Simulation summary

When a film with its surfaces parallel to the (010) planes of SnBa$_{3}$Cl$_{2}$ (about 10 Å thick (on the ordered crystal's own axes), with Ca for the outermost Ba) is calculated with PBEsol, the E$_{vac}$ − E$_{CBM}$ is 3.02 eV.
When the (110) facet of tetragonal PtSnO$_{4}$ (I4$_{1}$md, No. 109) (4.6 Å film) is calculated with LDA, the E$_{vac}$ − E$_{CBM}$ is 6.45 eV.
When a sheet of InSbSe3 is calculated with HSEsol, the E$_{vac}$ − E$_{CBM}$ is 4.74 eV.
We ran optB88-vdW on the (100) surface of CaAg2SnS4 (I-42m) (12.2 Å film) and found that its E$_{vac}$ − E$_{CBM}$ is 4.48 eV.
When the (100) surface of Na2CN2 (C2/m) (14.2 Å film) is calculated with r2SCAN, the E$_{vac}$ − E$_{CBM}$ is 1.32 eV.
When the (10$\bar{1}$0) facet of hexagonal LiIO$_{3}$ (P6$_{3}$, No. 173) (9.4 Å film) is calculated with SCAN, the E$_{vac}$ − E$_{CBM}$ is 2.57 eV.
We ran HSE06 on the (010) surface of Bi2S2Se (Immm) (5.5 Å film) and found that its E$_{vac}$ − E$_{CBM}$ is 3.83 eV.
We ran HSE06 on the (11$\bar{2}$0) facet of rhombohedral Li$_{4}$NaNBr$_{2}$ (R$\bar{3}$m, No. 166) (7.6 Å film) and found that its E$_{vac}$ − E$_{CBM}$ is 1.87 eV.
When an atomically thin sheet of LaOAt is calculated with HSE06, the E$_{vac}$ − E$_{CBM}$ is 2.18 eV.
When the (11$\bar{2}$0) facet of trigonal Al$_{2}$InNAs$_{2}$ (P3m1, No. 156) (3.9 Å film) is calculated with TASK, the E$_{vac}$ − E$_{CBM}$ is 2.70 eV.
We ran HSE06 on the (100) facet of tetragonal TiZnBaSe$_{4}$ (P4/nbm, No. 125) (12.2 Å film) and found that its E$_{vac}$ − E$_{CBM}$ is 3.74 eV.
When a (111) film of CeO2 (about 9 Å thick, with S for the outermost O) is calculated with PBEsol, the E$_{vac}$ − E$_{CBM}$ is 6.38 eV.
We ran r2SCAN on the (010) facet of orthorhombic Ag$_{2}$TeS$_{2}$Se (Cmc2$_{1}$, No. 36) (4.2 Å film) and found that its E$_{vac}$ − E$_{CBM}$ is 4.03 eV.
When the (11-20) surface of BaSbAsO6 (P312) (10.3 Å film) is calculated with r2SCAN, the E$_{vac}$ − E$_{CBM}$ is 4.09 eV.
We ran r2SCAN+D3(BJ) on a sheet of BiSbSeTe2 (Cm) (1 layer) and found that its E$_{vac}$ − E$_{CBM}$ is 4.33 eV.
When a sheet of VCdI4 (C2/m) (1 layer) is calculated with LDA, the E$_{vac}$ − E$_{CBM}$ is 4.43 eV.
We ran HSE06 on the (100) facet of tetragonal Al$_{5}$P$_{2}$Sb$_{3}$ (I$\bar{4}$m2, No. 119) (4.2 Å film) and found that its E$_{vac}$ − E$_{CBM}$ is 3.56 eV.
We ran r2SCAN+SOC on the (11$\bar{2}$0) facet of hexagonal BiAgBa (P$\bar{6}$m2, No. 187) (12.2 Å film) and found that its E$_{vac}$ − E$_{CBM}$ is 3.22 eV.
When Bi substituting for La in a sheet of LaFI2 (1 in 9) is calculated with HSE06, the E$_{vac}$ − E$_{CBM}$ is 3.38 eV.
We ran MS1 on the (100) surface of TaSi2C3 (I-4m2) (6.3 Å film) and found that its E$_{vac}$ − E$_{CBM}$ is 3.92 eV.
We ran PBEsol on the (11$\bar{2}$0) facet of trigonal Cu$_{2}$MgCaP$_{2}$ (P$\bar{3}$m1, No. 164) (5.9 Å film) and found that its E$_{vac}$ − E$_{CBM}$ is 3.94 eV.
When an atomically thin sheet of rhombohedral Li$_{2}$SeI$_{6}$ (R$\bar{3}$, No. 148) (2 layers) is calculated with HISS+SOC, the E$_{vac}$ − E$_{CBM}$ is 4.52 eV.
We ran HSE06 on the (100) surface of LiAuS2 (C2/m) (6.7 Å film) and found that its E$_{vac}$ − E$_{CBM}$ is 4.99 eV.
When an atomically thin sheet of monoclinic TlAuBr$_{4}$ (C2/m, No. 12) (1 layer) is calculated with HSE06, the E$_{vac}$ − E$_{CBM}$ is 5.37 eV.
We ran HSE12 on the (110) facet of cubic BiAuCa$_{2}$ (Fm$\bar{3}$m, No. 225) (5.3 Å film) and found that its E$_{vac}$ − E$_{CBM}$ is 2.77 eV.
When the (001) facet of pseudobrookite TiSc$_{2}$O$_{5}$ (10.0 Å film) is calculated with HSE06, the E$_{vac}$ − E$_{CBM}$ is 3.13 eV.
When an atomically thin sheet of rhombohedral SbAt$_{3}$ (R$\bar{3}$, No. 148) (3 layers) is calculated with HSE03, the E$_{vac}$ − E$_{CBM}$ is 4.13 eV.
We ran r2SCAN-L on an atomically thin sheet of monoclinic Hf$_{2}$S$_{3}$Te (C2/m, No. 12) (2 layers) and found that its E$_{vac}$ − E$_{CBM}$ is 4.84 eV.
When the (100) facet of monoclinic MoCa$_{2}$O$_{5}$ (C2, No. 5) (8.6 Å film) is calculated with LAK, the E$_{vac}$ − E$_{CBM}$ is 2.23 eV.
When the (100) facet of triclinic BaI$_{4}$ (P$\bar{1}$, No. 2) (23.0 Å film) is calculated with PBEsol, the E$_{vac}$ − E$_{CBM}$ is 4.32 eV.
When the (100) surface of RbMgBi (P4/nmm) (7.4 Å film) is calculated with r2SCAN, the E$_{vac}$ − E$_{CBM}$ is 2.81 eV.
We ran HSE06 on the (110) facet of orthorhombic Fr$_{2}$TeS$_{2}$ (Cmc2$_{1}$, No. 36) (19.2 Å film) and found that its E$_{vac}$ − E$_{CBM}$ is 1.68 eV.